Computed values

According to DD-RSH-CAM, silicon at an interstitial site (Si(i)) in ordered AlSb0.125As0.875 (space group F-43m) (ordered phase of the alloy) has a distance from the Si atom to its nearest neighbour, Al (charge +2) of 2.64 Å and a distance from the Si atom to its nearest neighbour, As (charge 0) of 2.51 Å.
According to DD-RSH-CAM, silicon at an interstitial site (Si(i)) in ordered AlSb0.75As0.25 (space group P-43m) (ordered phase of the alloy) has a distance from the Si atom to its nearest neighbour, Al (charge -2) of 2.37 Å.